rhombohedral CuPt<sub>2</sub>La (space group R-3m)
functional: r2SCAN meta-GGA
5d-projected electron count per La site in the occupied bands: 2.2
occupied La 5d band center relative to the Fermi level: -3.23 eV
4f-projected electron count per La site in the occupied bands: 0.2
occupied La 4f band center relative to the Fermi level: -2.53 eV
5d-projected electron count per Pt site in the occupied bands: 9.0
occupied Pt 5d band center relative to the Fermi level: -3.49 eV

orthorhombic Cu<sub>5</sub>Pt<sub>6</sub>Ti (space group Cmmm)
functional: r2SCAN meta-GGA
3d-projected electron count per Ti site in the occupied bands: 2.8
occupied Ti 3d band center relative to the Fermi level: -3.16 eV
5d-projected electron count per Pt site in the occupied bands: 9.1
occupied Pt 5d band center relative to the Fermi level: -3.41 eV
3d-projected electron count per Cu site in the occupied bands: 9.7
occupied Cu 3d band center relative to the Fermi level: -2.50 eV

rhombohedral ZrIn<sub>3</sub>Sc<sub>3</sub>Se<sub>8</sub> (space group R-3m)
functional: r2SCAN+rVV10
3d-projected electron count per Sc site in the occupied bands: 1.7
5s-projected electron count per In site in the occupied bands: 1.8
occupied In 5s band center relative to the Fermi level: -4.03 eV
5p-projected electron count per In site in the occupied bands: 1.0
4d-projected electron count per Zr site in the occupied bands: 2.6
4p-projected electron count per Se site in the occupied bands: 4.7

cubic Cu<sub>5</sub>La (space group F-43m)
functional: r2SCAN meta-GGA
5d-projected electron count per La site in the occupied bands: 2.9
occupied La 5d band center relative to the Fermi level: -2.72 eV
4f-projected electron count per La site in the occupied bands: 0.2
occupied La 4f band center relative to the Fermi level: -2.33 eV
3d-projected electron count per Cu site in the occupied bands: 9.7
occupied Cu 3d band center relative to the Fermi level: -3.02 eV

HgCd2O2Cl2 (space group C2/m)
functional: r2SCAN meta-GGA
5d-projected electron count per Hg site in the occupied bands: 9.7
centre of gravity of the occupied Hg 5d states with respect to the top of the valence band: -5.51 eV
4d-projected electron count per Cd site in the occupied bands: 10
centre of gravity of the occupied Cd 4d states with respect to the top of the valence band: -6.52 eV
2p-projected electron count per O site in the occupied bands: 5.2
centre of gravity of the occupied O 2p states with respect to the top of the valence band: -2.00 eV

tetragonal Pt<sub>4</sub>La<sub>2</sub>Ge<sub>3</sub>As (space group P-4m2)
functional: r2SCAN meta-GGA
4p-projected electron count per As site in the occupied bands: 3.4
occupied As 4p band center relative to the Fermi level: -4.56 eV

monoclinic BiNa<sub>2</sub>SbS<sub>4</sub> (space group P2/m)
functional: r2SCAN meta-GGA
6s-projected electron count per Bi site in the occupied bands: 2.0
centre of gravity of the occupied Bi 6s states with respect to the top of the valence band: -9.97 eV
6p-projected electron count per Bi site in the occupied bands: 2.1
5s-projected electron count per Sb site in the occupied bands: 2.0
centre of gravity of the occupied Sb 5s states with respect to the top of the valence band: -7.72 eV
5p-projected electron count per Sb site in the occupied bands: 2.2

tetragonal Ir<sub>2</sub>FeTi (space group P4/mmm)
functional: r2SCAN meta-GGA
3d-projected electron count per Ti site in the occupied bands: 2.8
occupied Ti 3d band center relative to the Fermi level: -3.03 eV
3d-projected electron count per Fe site in the occupied bands: 6.5
occupied Fe 3d band center relative to the Fermi level: -3.53 eV
5d-projected electron count per Ir site in the occupied bands: 8.0
occupied Ir 5d band center relative to the Fermi level: -3.44 eV

hexagonal CoZrGe (space group P-62m)
functional: r2SCAN meta-GGA
4d-projected electron count per Zr site in the occupied bands: 3.2
occupied Zr 4d band center relative to the Fermi level: -2.62 eV
3d-projected electron count per Co site in the occupied bands: 7.8
occupied Co 3d band center relative to the Fermi level: -2.19 eV
4s-projected electron count per Ge site in the occupied bands: 1.3
occupied Ge 4s band center relative to the Fermi level: -9.56 eV

La8PdGe5 (space group I-4)
functional: r2SCAN meta-GGA
4s-projected electron count per Ge site in the occupied bands: 1.4
occupied Ge 4s band center relative to the Fermi level: -7.67 eV
4p-projected electron count per Ge site in the occupied bands: 3.0
occupied Ge 4p band center relative to the Fermi level: -1.47 eV

monoclinic Zn<sub>5</sub>Au<sub>4</sub>Ag<sub>2</sub> (space group P2/m)
functional: r2SCAN meta-GGA
4d-projected electron count per Ag site in the occupied bands: 9.9
occupied Ag 4d band center relative to the Fermi level: -5.02 eV
5d-projected electron count per Au site in the occupied bands: 9.8
occupied Au 5d band center relative to the Fermi level: -5.07 eV
3d-projected electron count per Zn site in the occupied bands: 10
occupied Zn 3d band center relative to the Fermi level: -7.83 eV

monoclinic BiP (space group C2/m)
functional: r2SCAN+rVV10
6s-projected electron count per Bi site in the occupied bands: 1.9
occupied Bi 6s band center relative to the Fermi level: -10.79 eV
6p-projected electron count per Bi site in the occupied bands: 3.0
occupied Bi 6p band center relative to the Fermi level: -2.71 eV
3p-projected electron count per P site in the occupied bands: 3.4
occupied P 3p band center relative to the Fermi level: -4.11 eV

MnAl2I6Cl2 (space group C2/m)
functional: r2SCAN+U+rVV10
3d-projected electron count per Mn site in the occupied bands: 5.2
centre of gravity of the occupied Mn 3d states with respect to the top of the valence band: -3.88 eV
3p-projected electron count per Al site in the occupied bands: 1.7
5p-projected electron count per I site in the occupied bands: 5.3
centre of gravity of the occupied I 5p states with respect to the top of the valence band: -1.56 eV
3p-projected electron count per Cl site in the occupied bands: 5.5

hexagonal Zr<sub>4</sub>SnC<sub>2</sub>Bi (space group P-6m2)
functional: r2SCAN meta-GGA
2p-projected electron count per C site in the occupied bands: 3.3
occupied C 2p band center relative to the Fermi level: -3.53 eV
6s-projected electron count per Bi site in the occupied bands: 1.7
occupied Bi 6s band center relative to the Fermi level: -11.73 eV
6p-projected electron count per Bi site in the occupied bands: 3.4
occupied Bi 6p band center relative to the Fermi level: -3.61 eV

orthorhombic Dy<sub>2</sub>OS<sub>2</sub> (space group Pnma)
functional: r2SCAN meta-GGA
5d-projected electron count per Dy site in the occupied bands: 1.6
centre of gravity of the occupied Dy 5d states with respect to the top of the valence band: -3.21 eV
2p-projected electron count per O site in the occupied bands: 4.9
centre of gravity of the occupied O 2p states with respect to the top of the valence band: -3.02 eV
3p-projected electron count per S site in the occupied bands: 4.8
centre of gravity of the occupied S 3p states with respect to the top of the valence band: -1.74 eV

trigonal Mg<sub>2</sub>CaSb<sub>2</sub> (space group P-3m1)
functional: r2SCAN+rVV10
5s-projected electron count per Sb site in the occupied bands: 1.8
centre of gravity of the occupied Sb 5s states with respect to the top of the valence band: -9.06 eV
5p-projected electron count per Sb site in the occupied bands: 5.0
centre of gravity of the occupied Sb 5p states with respect to the top of the valence band: -2.10 eV

trigonal BaSi2 (space group P-3m1)
functional: r2SCAN meta-GGA
5p-projected electron count per Ba site in the occupied bands: 5.9
occupied Ba 5p band center relative to the Fermi level: -13.82 eV
3p-projected electron count per Si site in the occupied bands: 3.2
occupied Si 3p band center relative to the Fermi level: -3.48 eV

CaCu5-type Pt<sub>5</sub>Nd
functional: r2SCAN meta-GGA
5d-projected electron count per Nd site in the occupied bands: 2.0
occupied Nd 5d band center relative to the Fermi level: -3.33 eV
5d-projected electron count per Pt site in the occupied bands: 8.9
occupied Pt 5d band center relative to the Fermi level: -3.41 eV

hexagonal Os<sub>2</sub>NaK<sub>3</sub>O<sub>9</sub> (space group P6<sub>3</sub>/mmc)
functional: r2SCAN meta-GGA
3p-projected electron count per K site in the occupied bands: 6.0
occupied K 3p band center relative to the Fermi level: -13.37 eV
5d-projected electron count per Os site in the occupied bands: 4.8
occupied Os 5d band center relative to the Fermi level: -6.76 eV
2p-projected electron count per O site in the occupied bands: 4.8
occupied O 2p band center relative to the Fermi level: -4.10 eV

rhombohedral GdSiO (space group R-3m)
functional: r2SCAN meta-GGA
2p-projected electron count per O site in the occupied bands: 4.8
centre of gravity of the occupied O 2p states with respect to the top of the valence band: -4.94 eV

tetragonal Al<sub>3</sub>GaAg<sub>12</sub> (space group P4/mmm)
functional: r2SCAN meta-GGA
4d-projected electron count per Ag site in the occupied bands: 9.8
occupied Ag 4d band center relative to the Fermi level: -5.25 eV
4s-projected electron count per Ga site in the occupied bands: 1.5
occupied Ga 4s band center relative to the Fermi level: -6.43 eV
4p-projected electron count per Ga site in the occupied bands: 2.6
occupied Ga 4p band center relative to the Fermi level: -3.35 eV

monoclinic Y<sub>2</sub>K<sub>3</sub>SbTe<sub>6</sub> (space group C2/m)
functional: r2SCAN+rVV10
3p-projected electron count per K site in the occupied bands: 6.0
centre of gravity of the occupied K 3p states with respect to the top of the valence band: -13.74 eV
4d-projected electron count per Y site in the occupied bands: 1.8
5s-projected electron count per Sb site in the occupied bands: 2.0
centre of gravity of the occupied Sb 5s states with respect to the top of the valence band: -8.18 eV
5p-projected electron count per Sb site in the occupied bands: 2.5

Cs2RbVOF5 (space group I4mm)
functional: r2SCAN+U
5p-projected electron count per Cs site in the occupied bands: 6.0
centre of gravity of the occupied Cs 5p states with respect to the top of the valence band: -7.64 eV
4p-projected electron count per Rb site in the occupied bands: 6.0
centre of gravity of the occupied Rb 4p states with respect to the top of the valence band: -9.87 eV
3d-projected electron count per V site in the occupied bands: 2.9
centre of gravity of the occupied V 3d states with respect to the top of the valence band: -3.34 eV

beta-B<sub>2</sub>O<sub>3</sub>
functional: r2SCAN meta-GGA
2p-projected electron count per B site in the occupied bands: 1.1
centre of gravity of the occupied B 2p states with respect to the top of the valence band: -6.21 eV
2p-projected electron count per O site in the occupied bands: 4.9
centre of gravity of the occupied O 2p states with respect to the top of the valence band: -3.96 eV